Simulation summary

We ran r2SCAN meta-GGA on Ge2 Te3 [R$\bar{3}$m, no. 166] and found that its total magnetic moment per atom is 0.00 μB/atom. We ran Boltzmann equation in PET-OMat, on a structure that the potential relaxed and DFT didn't on GaMoO3 [C2/m] (temperature: 300) and found that its coherence (tunnelling) conductivity normalised to total κ$_L$ at 300 K (BTE, MLIP force constants) is 0.47 %, its proportion of heat-carrying phonon scattering due to 4-phonon interactions at 300 K (Peierls-Boltzmann equation, machine-learning force field) is 4.3 %, its phonon mean free path at 50% cumulative lattice thermal conductivity at 300 K (BTE, machine-learning potential) is 130.2 nm, its κ$_L$ along a at 300 K (MLIP, BTE) is 23.77 W m-1 K-1, its κ$_L$ along b at 300 K (BTE, MLIP) is 47.26 W m-1 K-1 and its c-axis lattice thermal conductivity at 300 K from the Boltzmann transport equation with a machine-learned potential is 27.75 W m-1 K-1.